Calculated properties

r2SCAN predicts that Ru2SrGe2 in No. 139 has a flat-surface absorptance averaged over the solar spectrum of 53 %, a plasmonic FOM (−Re ε/Im ε) at 633 nm of 0.00, a spectral reflectance at 633 nm of 40 %, a visible light transmittance of a film 10 nm thick of 34 %, a reflectance contrast between polarisations at 633 nm of 16 points and an ωp,mid/ωp,max (principal values) of 1.